Computed values

formula & space group & case & functional & density of states within about 0.2 eV of the Fermi energy [states/eV per atom] \\
\hline
TaMoSe$_{2}$Te$_{2}$ & P3m1 & +1.2% biaxial strain in the (0001) plane & DFT (r2SCAN) & 0.481 \\